DFT results

DFT (r2SCAN) predicts that the (001) surface of Sc8Ta [I4/mmm] (9.0 Å film) has a mean distance to the nearest neighbour of 2.924 Å, a distance between the film's outermost nuclei of 6.841 Å and a shortest distance between two atoms of 2.856 Å.

DFT (r2SCAN) predicts that the (100) surface of NiBi [Cmcm] (3.7 Å film) has a mean distance to the nearest neighbour of 2.507 Å, a distance between the film's outermost nuclei of 2.296 Å and a shortest distance between two atoms of 2.394 Å.

DFT (r2SCAN) gives the (100) face of Cs₂VOF₅ [I4mm] (9.3 Å thick layer) a mean distance to the nearest neighbour of 2.081 Å, a distance between the film's outermost nuclei of 8.791 Å and a shortest distance between two atoms of 1.623 Å.

DFT (PBEsol) predicts that a (100)-cut slab of Hf₂Si (dihafnium silicide) (ca. 10 Å thick, outermost hafnium exchanged for niobium) has a mean distance to the nearest neighbour of 2.650 Å, a height between the outermost atoms of 7.766 Å and a distance from a replaced site to the nearest atom of the rest of the film of 2.582 Å.

DFT (r2SCAN) predicts that the (100) face of MgPt₂Al [I4/mmm] (8.2 Å thick layer) has a mean distance to the nearest neighbour of 2.616 Å, a distance between the film's outermost nuclei of 6.715 Å and a shortest distance between two atoms of 2.559 Å.

hybrid DFT (HSE06) predicts that the (100) surface of Ni2Ge3O8 [C2/m] (14.1 Å film) has a mean distance to the nearest neighbour of 1.874 Å, a distance between the film's outermost nuclei of 12.69 Å and a shortest distance between two atoms of 1.840 Å.

hybrid DFT (HSE06) predicts that the (100) face of Cs₂MgBr₄ [I4/mmm] (10.7 Å thick layer) has a mean distance to the nearest neighbour of 2.929 Å, a distance between the film's outermost nuclei of 8.807 Å and a shortest distance between two atoms of 2.583 Å.

DFT (PBEsol) predicts that a (010)-cut slab of Au₂Zn₂Al (thickness t ≈ 14 Å (ordered-cell indices), Ni substitution at the outermost Au sites) (remark: doubtful: the cells may differ in a second way, such as a distortion that only some of them made, so their differences needn't come from the stated change) has a mean distance to the nearest neighbour of 2.524 Å, a height between the outermost atoms of 11.56 Å and a distance from a replaced site to the nearest atom of the rest of the film of 2.382 Å.

DFT (r2SCAN) gives the (10-10) face of La₃RhPt₂In₃ [P-62m] (6.6 Å thick layer) a mean distance to the nearest neighbour of 2.857 Å, a distance between the film's outermost nuclei of 5.128 Å and a shortest distance between two atoms of 2.678 Å.

DFT (PBEsol) gives the (11-20) face of LiSnBr₃ [R3c] (7.2 Å thick layer) a mean distance to the nearest neighbour of 2.573 Å, a distance between the film's outermost nuclei of 6.118 Å and a shortest distance between two atoms of 2.530 Å.

DFT (PBEsol) predicts that the (100) face of RuCo₄Ni₂ [I4mm] (3.8 Å thick layer) has a mean distance to the nearest neighbour of 2.330 Å, a distance between the film's outermost nuclei of 2.414 Å and a shortest distance between two atoms of 2.226 Å.

DFT (r2SCAN) gives the (010) face of LiP (lithium monophosphide) [P2₁/c] (4.9 Å thick layer) a mean distance to the nearest neighbour of 2.287 Å, a distance between the film's outermost nuclei of 3.573 Å and a shortest distance between two atoms of 2.082 Å.

DFT (r2SCAN) predicts that the (0001) face of Ti₆Sn₂O [P-3m1] (14.2 Å thick layer) has a mean distance to the nearest neighbour of 2.270 Å, a distance between the film's outermost nuclei of 12.47 Å and a shortest distance between two atoms of 2.070 Å.

DFT (r2SCAN) predicts that the (10-10) surface of YbZnSn [P63mc] (15.9 Å film) has a mean distance to the nearest neighbour of 2.850 Å, a distance between the film's outermost nuclei of 14.92 Å and a shortest distance between two atoms of 2.736 Å.

DFT (r2SCAN) gives the (001) surface of HfZrGa2 [I-4m2] (10.1 Å film) a mean distance to the nearest neighbour of 2.674 Å, a distance between the film's outermost nuclei of 7.581 Å and a shortest distance between two atoms of 2.585 Å.

DFT (PBEsol) gives the (10-10) face of CmCl₃ [P6₃/m] (6.4 Å thick layer) a mean distance to the nearest neighbour of 2.794 Å, a distance between the film's outermost nuclei of 5.251 Å and a shortest distance between two atoms of 2.763 Å.